Simulation summary

At the rev-vdW-DF2 level, W(C2H4)Br* → W(C2H4)* + Br* on W(110) shows a W-Br distance in the transition state (breaking bond) of 3.33 Å, a magnitude of the transition state's imaginary frequency (rigid slab) of 53 cm-1, a net Bader charge on the adsorbate in the transition state of -1.19 e and a zero-point correction to the forward barrier of -0.02 eV.

At the PBEsol at r2SCAN's lattice level, the (Nb_Hf + N_i) complex in monoclinic HfO2 (P2_1/c, #14) (charge 0, at a 3-fold site of O, C1 symmetry, local vibrational mode: the only one, mainly a stretch of O-N) (remark: its lab check passed, but had no case like this; the structure may be metastable in r2SCAN) shows a harmonic wavenumber of 947 cm-1.

At the LAK on r2SCAN geometries level, a Zn atom (bonded to 4 O; 3.50 Å from the defect) at an O vacancy (charge 0; the missing O was bonded to 1 In, 1 Ga and 2 Zn; nearest metals Ga at 1.7 Å, In at 1.8 Å, Zn at 1.9 Å, Zn at 2.8 Å and Zn at 2.9 Å) in amorphous multicomponent oxide with In, Ga and Zn cations in a mole ratio of 5:1:6 (remark: such values missed their lab check; a learned potential made the glass) shows a quadrupole coupling C_Q of ⁶⁷Zn of 9.5 MHz.

At the transition-state theory on rev-vdW-DF2 level, an individual Ni adatom on the TiN(111) slab whose next-layer N sites are saturated with adsorbed NH (remark: the same calculation in r2SCAN+rVV10 missed its lab check on barriers; an idealized termination; the prefactor is assumed, and may be tenfold off) shows a rate per path of hopping in the easiest direction (25 °C) of 2.3e-08 s⁻¹, a rate per path of hopping in the easiest direction (100 °C) of 0.00036 s⁻¹, a rate per path of hopping in the easiest direction (250 °C) of 25 s⁻¹ and a rate per path of hopping in the easiest direction (400 °C) of 12000 s⁻¹.

At the HSE06 level, P on Si's site next to a vacancy of N in β-Si3N4 (P63/m) (charge -3, spin 1/2, on the N site with 3 Si at a mean 1.74 Å, about Cs symmetry, nucleus: P with 2 Si at 2.16 Å, part of the defect and with the most spin) (remark: its atoms moved far from the named sites; the isotropic part lacks core polarization) shows an isotropic ³¹P hyperfine coupling a of 1093 MHz and an axial ³¹P hyperfine coupling b (A∥ = a + 2b) of 196 MHz.

According to r2SCAN, an O atom (bonded to 2 In and 2 Zn; 3.21 Å from the defect) at interstitial H (charge -1; as a hydroxyl; nearest metals Zn at 2.5 Å, Zn at 2.6 Å, Zn at 2.7 Å, In at 2.8 Å and Zn at 3.0 Å) in a-InZnO (In:Zn = 1:1) (remark: not checked against measurements; a learned potential made the glass; it may ionize in a larger cell; metals trap two of the electrons, and in HSE06 such forms are almost never as stable as charge +1; includes a lasting rearrangement of the glass; without the cell's charged background, about 0.2 eV higher per unit of positive charge; with the core hole its sign may differ) has an initial-state O 1s binding-energy shift (relative to its element's mean in the defect-free film) of 0.09 eV and an initial-state O 1s binding-energy shift (relative to the same atom without the defect) of -0.14 eV.

At the r2SCAN level, Pt migration by the interstitial mechanism in HfZrO4 (Pc) (an ordered alloy, path: the lowest for long-range travel along one line, charge 0) (remark: a rival form or path lies close; not checked against measurements) shows a migration barrier at a hydrostatic volume change of -1.5% of 0.874 eV, a migration barrier at a hydrostatic volume change of +1.5% of 0.861 eV, a migration barrier at -2% biaxial strain in the (001) plane of 1.119 eV, a migration barrier at +2% biaxial strain in the (001) plane of 0.656 eV, a migration barrier at -1% strain under uniaxial stress along [100] of 0.952 eV and a migration barrier at +1% strain under uniaxial stress along [100] of 0.789 eV.

At the HSE06 ΔSCF on r2SCAN+rVV10 geometries level, a Cl atom (in C3H7Cl3MoO; bonded to Mo; accepting an H bond from O; one of 3 alike) of the adsorbed product of the step O-MoCl4* + iPrOH → O-MoCl3(OiPr)* + HCl (earlier: MoCl5 binds at O-H and loses Cl as HCl) on (101)-oriented α-cristobalite SiO2 with a single-silanol surface concentration of 4.9 × 10¹⁴ cm⁻² (coverage 0.61 × 10¹⁴ cm⁻²) (remark: its lab check passed, but had no case like this; the product may have lower forms) shows a core-level Cl 2p3/2 binding energy (from the vacuum level of the adsorbate-free surface, calibrated to one measured line) of 204.48 eV.